First-principles data

Si dopant on the Hf site at the 180° (100) domain wall in orthorhombic Pca2_1 HfO2, defect at (0.5, 0, 0.5) of the nonpolar prototype cell, charge state 0, one per 51 Å² of a wall that preserves the tetragonal pattern and polar-layer registry and moves with each O staying in its cation tetrahedron by LDA on r2SCAN+rVV10 geometries (remark: not checked against measurements; depends on the cell's width) → barrier for the same area of wall without the defect 0.316 eV
Ce in place of Hf at the 180° domain wall on (100) in polar orthorhombic (Pca21) HfO2, with the tetragonal pattern kept and the polar layers in register, charge 0, defect at (0, 0, 0) of the non-polar parent's cell, one defect per 51 Å² of wall, wall moving with oxygen staying in its cation tetrahedron by HSE06 on r2SCAN+rVV10 geometries (remark: not checked against measurements; depends on the cell's width) → barrier for the same area of wall without the defect 0.337 eV
nitrogen vacancy point defect sitting on the 180° wall between polar domains, wall plane (10-10), in AlN with the wurtzite (B4) structure, zigzag inversion domain wall IDB*, defect charge +3, one defect in every 93 Å² of wall plane, wall held planar throughout its motion by LDA on r2SCAN+rVV10 geometries (remark: not checked against measurements) → barrier for the same area of wall without the defect 2.976 eV
Ge_Al at the 180° domain wall parallel to (11-20) in hexagonal wurtzite AlN, (11-20) armchair IDB, defect in the +1 charge state, 107 Å² of wall per defect, wall constrained to stay flat while moving by LDA on r2SCAN+rVV10 geometries (remark: not checked against measurements) → barrier for the same area of wall without the defect 1.946 eV
Gd substituting for Hf paired with an O vacancy at the 180° domain wall on (010) in polar orthorhombic (Pca2₁) Hf0.5Zr0.5O2, sign change of the tetragonal order parameter at a locally Pbca wall, polar sheets in register, layer-by-layer cation order along c, charge +1 defect at (x, y, z) = (0, 0, 0) and (0.25, -0.25, 0.25) of the nonpolar parent cell, 3-fold O site, one such defect every 53 Å² of wall, O crosses the metal plane during wall migration by HSE06 on r2SCAN+rVV10 geometries (remark: not checked against measurements) → barrier for the same area of wall without the defect 0.849 eV
S_N at the 180° domain wall parallel to (10-10) in hexagonal wurtzite AlN, zigzag inversion domain wall IDB*, defect charge +1, one defect in every 93 Å² of wall plane, wall held planar throughout its motion by r2SCAN+rVV10 (remark: not checked against measurements) → barrier for the same area of wall without the defect 3.109 eV
missing O atom at the (100) 180° domain wall of ferroelectric orthorhombic Hf0.5Zr0.5O2 (space group Pca2₁), with the tetragonal pattern reversed and the polar layers in register, cations ordered in planes that alternate along c, charge +2, defect at (0.25, 0.75, 0.25) of the non-polar parent's cell, 3-fold O site, one defect per 51 Å² of wall, wall moving with oxygen crossing the cation plane by LDA on r2SCAN+rVV10 geometries (remark: not checked against measurements) → barrier for the same area of wall without the defect 0.138 eV
La dopant on the Hf site at the 180° (010) domain wall in orthorhombic Pca2_1 HfO2, defect at (0, 0, 0) of the nonpolar prototype cell, charge state -1, one per 106 Å² of a wall that preserves the tetragonal pattern and polar-layer registry and moves with each O staying in its cation tetrahedron by LDA on r2SCAN+rVV10 geometries (remark: not checked against measurements) → barrier for the same area of wall without the defect 0.377 eV
Sr dopant on the Hf site at the 180° (010) domain wall in orthorhombic Pca2_1 Hf0.5Zr0.5O2, cations ordered in alternating (001) layers, Pbca-type wall reversing the tetragonal pattern but keeping polar-layer registry, q = -2 defect on the (0, 0, 0) site of the paraelectric parent cell, one per 53 Å² of wall, switching path with O going through the cation plane by HSE06 on r2SCAN+rVV10 geometries (remark: not checked against measurements) → barrier for the same area of wall without the defect 0.849 eV
Y substituting for Hf paired with an O vacancy at the 180° domain wall on (100) in polar orthorhombic (Pca2₁) HfO2, with the tetragonal pattern reversed and the polar layers in register, charge +1, defect at (0, 0, 0) and (0.25, -0.25, 0.25) of the non-polar parent's cell, 3-fold O site, one defect per 51 Å² of wall, wall moving with oxygen crossing the cation plane by HSE06 on r2SCAN+rVV10 geometries (remark: not checked against measurements) → barrier for the same area of wall without the defect 0.097 eV
Be in place of Hf at the 180° domain wall on (010) in polar orthorhombic (Pca21) Hf0.5Zr0.5O2, with the tetragonal pattern reversed and the polar layers in register, which is locally Pbca, cations ordered in planes that alternate along c, charge -2, defect at (0, 0, 0) of the non-polar parent's cell, one defect per 53 Å² of wall, wall moving with oxygen crossing the cation plane by LDA on r2SCAN+rVV10 geometries (remark: not checked against measurements) → barrier for the same area of wall without the defect 0.766 eV
aluminum on the hafnium sublattice at the 90-degree head-to-tail (011) domain wall in Pca21-phase HfO2, (a,c,b) twin with b and c interchanged, q = -1, defect site (0.5, 0.5, 0) in the nonpolar reference cell, 1 defect per 74 Å² of DW, DW migration with each O staying inside its cation tetrahedron by r2SCAN on r2SCAN+rVV10 geometries (remark: not checked against measurements) → barrier for the same area of wall without the defect 0.064 eV
La dopant on the Hf site at the 180° (100) domain wall in orthorhombic Pca2_1 Hf0.5Zr0.5O2, with the tetragonal pattern reversed and the polar layers in register, cations ordered in planes that alternate along c, charge -1, defect at (0, 0, 0) of the non-polar parent's cell, one defect per 51 Å² of wall, wall moving with oxygen crossing the cation plane by r2SCAN+rVV10 (remark: not checked against measurements) → barrier for the same area of wall without the defect 0.112 eV
Ba in place of Hf at the 180° domain wall on (010) in polar orthorhombic (Pca21) Hf0.5Zr0.5O2, with the tetragonal pattern reversed and the polar layers in register, which is locally Pbca, cations ordered in planes that alternate along c, charge -2, defect at (0, 0, 0) of the non-polar parent's cell, one defect per 53 Å² of wall, wall moving with oxygen crossing the cation plane by PBEsol on r2SCAN+rVV10 geometries (remark: not checked against measurements) → barrier for the same area of wall without the defect 0.729 eV
proton bonded to O at the 180° domain wall on (010) in polar orthorhombic (Pca2₁) HfO2, tetragonal mode preserved across the wall, polar layers in registry, charge state +1, defect at (0.25, 0.25, 0.25) in the nonpolar parent cell, 4-fold coordinated O site, one defect per 53 Å² of wall, wall motion with O remaining inside its cation tetrahedron by r2SCAN on r2SCAN+rVV10 geometries (remark: not checked against measurements) → barrier for the same area of wall without the defect 0.282 eV
C in place of N at the 180° domain wall on (11-20) in wurtzite AlN, the armchair inversion boundary, charge -1, one defect per 107 Å² of wall, wall moving held flat by LDA on r2SCAN+rVV10 geometries (remark: not checked against measurements) → barrier for the same area of wall without the defect 1.946 eV
a vacancy of Ba at the 180° domain wall on (100) in tetragonal BaTiO3, with a and b clamped to SrTiO3, charge -2, defect at (0, 0, 0) of the non-polar parent's cell, one defect per 65 Å² of wall, wall moving held flat by HSE06 on r2SCAN+rVV10 geometries (remark: not checked against measurements; may not be converged with the cell's length) → barrier for the same area of wall without the defect 0.413 eV
nitrogen on the oxygen sublattice at the 90-degree head-to-tail (011) domain wall in Pca21-phase Hf0.5Zr0.5O2, a twin that exchanges b and c, by the operation (a,c,b), cations ordered in planes that alternate along a, charge -1, defect at (0.25, 0.75, 0.75) of the non-polar parent's cell, 3-fold O site, one defect per 75 Å² of wall, wall moving with oxygen staying in its cation tetrahedron by LDA on r2SCAN+rVV10 geometries (remark: not checked against measurements) → barrier for the same area of wall without the defect 0.088 eV
Si_Al at the 180° domain wall parallel to (10-10) in hexagonal wurtzite AlN, zigzag inversion domain boundary IDB*, -2% biaxial strain in the basal plane, charge state +1, one defect per 92 Å² of wall area, wall kept planar as it moves by PBEsol on r2SCAN+rVV10 geometries (remark: not checked against measurements) → barrier for the same area of wall without the defect 3.561 eV
Sc dopant on the Hf site at the 180° (100) domain wall in orthorhombic Pca2_1 HfO2, with the tetragonal pattern reversed and the polar layers in register, charge -1, defect at (0, 0, 0) of the non-polar parent's cell, one defect per 51 Å² of wall, wall moving with oxygen crossing the cation plane by HSE06 on r2SCAN+rVV10 geometries (remark: not checked against measurements) → barrier for the same area of wall without the defect 0.097 eV
a vacancy of Pb paired with a vacancy of O at the 180° domain wall on (100) in tetragonal PbTiO3, with a and b clamped to SrTiO3, charge 0, defect at (0, 0, 0) and (-0.5, -0.5, 0) of the non-polar parent's cell, one defect per 65 Å² of wall, wall moving held flat by r2SCAN on r2SCAN+rVV10 geometries (remark: not checked against measurements) → barrier for the same area of wall without the defect 0.331 eV
Al in place of Zn at the 180° domain wall on (11-20) in wurtzite ZnO, the armchair inversion boundary, charge +1, one defect per 116 Å² of wall, wall moving held flat by r2SCAN+rVV10 (remark: not checked against measurements) → barrier for the same area of wall without the defect 0.975 eV
Si dopant on the Zr site at the 180° (100) domain wall in orthorhombic Pca2_1 ZrO2, with the tetragonal pattern reversed and the polar layers in register, charge 0, defect at (0, 0, 0) of the non-polar parent's cell, one defect per 51 Å² of wall, wall moving with oxygen crossing the cation plane by r2SCAN on r2SCAN+rVV10 geometries (remark: not checked against measurements) → barrier for the same area of wall without the defect 0.071 eV
nitrogen on the oxygen sublattice at the 90-degree head-to-tail (011) domain wall in Pca21-phase HfO2, a twin that exchanges b and c, by the operation (a,c,b), charge -1, defect at (0.25, 0.75, 0.75) of the non-polar parent's cell, 3-fold O site, one defect per 74 Å² of wall, wall moving with oxygen staying in its cation tetrahedron by HSE06 on r2SCAN+rVV10 geometries (remark: not checked against measurements) → barrier for the same area of wall without the defect 0.060 eV